First-principles data

B2 LiMg, at 6 GPa | PBE (remark: without LO-TO splitting) | top optical phonon 385 cm⁻¹